Calculations on ZrBaTe3 (Pnma) with hybrid DFT (HSE06) yield a calculated least direct gap of 0.35 eV and a calculated band gap with spin-orbit coupling of 0.20 eV.